Simulation summary

| Formula | Space group | Theory | Result |
|---|---|---|---|
| BiMn2SnO6 | P1 | r2SCAN+U | hole effective mass at 17° from [1−10] 5.7 m0; hole effective mass at 9° from [11−1] 8.0 m0; hole band mass in a direction inclined at 12° to [001] 13 m0 |
| BaCo(PO4)2 | C2/m | r2SCAN+U | b-axis hole effective mass 1.2 m0; hole effective mass at 2° from [10−1] 2.6 m0; [101] hole mass 12 m0 |
| CH3OSCl | P21/c | r2SCAN+rVV10 | hole effective mass m<sub>h</sub>* at 9° from [100] 0.97 m0; b-axis hole effective mass 3.0 m0; effective hole mass along a direction tilted 9° from the normal to the a–b plane 3.5 m0 |
| Ca<sub>3</sub>MnBr<sub>2</sub>Cl<sub>6</sub> | C2/m, #12 | r2SCAN+U+rVV10 | b-axis hole effective mass 14 m0; hole effective mass at 29° from [101] 15 m0; hole effective mass at 13° from [10−1] 20 m0 |
| Gd2TeS2 | P-3m1 | r2SCAN+rVV10 | hole effective mass in the ab plane 0.62 m0; c-axis hole effective mass 0.44 m0 |
| Ba<sub>2</sub>YFeO<sub>5</sub> | Cmc2<sub>1</sub>, #36 | r2SCAN+U | hole effective mass along [100] 5.6 m0; b-axis hole effective mass 36 m0; c-axis hole effective mass 43 m0 |
| C14H12Fe2N2O6 | P21/c | r2SCAN+rVV10 | b-axis hole effective mass 18 m0; hole eff. mass (8° from bc-plane normal) 24 m0; hole band mass in a direction inclined at 8° to [001] 35 m0 |
| Na<sub>2</sub>TlMnF<sub>8</sub> | C2/m, #12 | r2SCAN+U | c-axis hole effective mass 2.7 m0 |
| Ca2Bi2O5 | P21/c | r²SCAN | hole band mass in a direction inclined at 6° to [001] 0.78 m0; b-axis hole effective mass 0.92 m0; hole eff. mass (6° from bc-plane normal) 1.6 m0 |
| InHf<sub>2</sub>(PO<sub>4</sub>)<sub>3</sub> | R-3c, #167 | r²SCAN | hole effective mass in the ab plane 18 m0; c-axis hole effective mass 6.3 m0 |
| ordered Cs<sub>1.5</sub>Na<sub>0.5</sub>CO<sub>3</sub> | P-3m1, #164 | r²SCAN | hole effective mass in the ab plane 6.9 m0 |
| tetragonal Rb2PdI2Cl4 | I4/mmm | r2SCAN+rVV10 | hole effective mass in the ab plane 1.4 m0; c-axis hole effective mass 0.98 m0 |
| KI2 | I4/mmm | r2SCAN+rVV10 | hole effective mass in the ab plane 3.8 m0; c-axis hole effective mass 0.28 m0 |
| CsSnH | P2<sub>1</sub>/m, #11 | r2SCAN+rVV10 | b-axis hole effective mass 0.92 m0; hole eff. mass (10° from bc-plane normal) 1.3 m0; hole band mass in a direction inclined at 10° to [001] 3.3 m0 |
| KCuIrBr<sub>6</sub> | C2, #5 | r2SCAN+rVV10 | hole effective mass at 3° from [10−1] 2.7 m0; b-axis hole effective mass 3.7 m0; [101] hole mass 10 m0 |
| Bi<sub>3</sub>InSe<sub>6</sub> | P2<sub>1</sub>/m, #11 | r2SCAN+rVV10 | hole effective mass at 7° from [10−1] 0.72 m0; hole effective mass at 17° from [101] 0.96 m0; b-axis hole effective mass 1.1 m0 |
| Ca<sub>2</sub>GeSe<sub>3</sub> | Immm, #71 | r2SCAN+rVV10 | b-axis hole effective mass 0.15 m0; hole effective mass along [100] 2.9 m0; c-axis hole effective mass 4.3 m0 |
| RbLiSi<sub>2</sub>O<sub>5</sub> | P2<sub>1</sub>, #4 | r²SCAN | b-axis hole effective mass 16 m0; hole effective mass at 12° from [101] 19 m0; hole effective mass m<sub>h</sub>* at 22° from [100] 43 m0 |
| CsLiGd2O4 | Cmcm | r²SCAN | c-axis hole effective mass 3.4 m0; hole effective mass along [100] 4.8 m0; b-axis hole effective mass 31 m0 |
| C<sub>7</sub>H<sub>6</sub>ClFN<sub>2</sub>S | P-1, #2 | r2SCAN+rVV10 | effective mass of holes at 17° to the b-axis 4.3 m0; hole effective mass at 20° from [111] 8.0 m0; hole effective mass m<sub>h</sub>* at 19° from [100] 21 m0 |
| C8H10CuN6S2 | P-1 | r2SCAN+rVV10 | effective mass of holes at 24° to the b-axis 14 m0; hole effective mass at 18° from [11−1] 36 m0; hole effective mass m<sub>h</sub>* at 28° from [100] 42 m0 |
| YBiWO<sub>6</sub> | P-31c, #163 | r²SCAN | hole effective mass in the ab plane 0.53 m0; c-axis hole effective mass 0.68 m0 |
| AgHg(SO<sub>4</sub>)<sub>2</sub> | C2/m, #12 | r²SCAN | hole effective mass along a* 1.3 m0; c-axis hole effective mass 3.8 m0; b-axis hole effective mass 4.6 m0 |
| C<sub>12</sub>H<sub>15</sub>NO<sub>2</sub> | P2<sub>1</sub>, #4 | r2SCAN+rVV10 | b-axis hole effective mass 6.5 m0; hole effective mass along a* 22 m0; c-axis hole effective mass 50 m0 |
| Hf<sub>2</sub>ON<sub>2</sub> | P2<sub>1</sub>/c, #14 | r²SCAN | hole effective mass at 19° from [10−1] 0.55 m0; b-axis hole effective mass 0.89 m0; hole effective mass at 17° from [101] 1.4 m0 |
| ordered AgIn<sub>0.5</sub>Ga<sub>0.5</sub>O<sub>2</sub> | P-3m1, #164 | r²SCAN | hole effective mass in the ab plane 1.6 m0; c-axis hole effective mass 2.8 m0 |
| Pm<sub>6</sub>TcO<sub>12</sub> | R-3, #148 | r²SCAN | hole effective mass in the ab plane 36 m0; c-axis hole effective mass 3.8 m0 |
| monoclinic YCsP2Se4S3 | No. 5 | r2SCAN+rVV10 | [101] hole mass 1.0 m0; b-axis hole effective mass 2.3 m0; hole effective mass at 17° from [10−1] 6.8 m0 |
| C<sub>7</sub>H<sub>8</sub>N<sub>2</sub>O<sub>4</sub>S | P-1, #2 | r2SCAN+rVV10 | hole effective mass at 12° from [101] 6.0 m0; hole effective mass m<sub>h</sub>* at 18° from [100] 14 m0 |
| K2CeBr4Cl2 | C2/m | r2SCAN+rVV10 | b-axis hole effective mass 0.91 m0; c-axis hole effective mass 1.7 m0 |
| Ni<sub>2</sub>FePaO<sub>6</sub> | R3, #146 | r2SCAN+U | hole effective mass in the ab plane 1.8 m0; c-axis hole effective mass 2.0 m0 |
| GdPoI | Pmmn, #59 | r2SCAN+rVV10 | hole effective mass along [100] 0.27 m0; b-axis hole effective mass 0.65 m0 |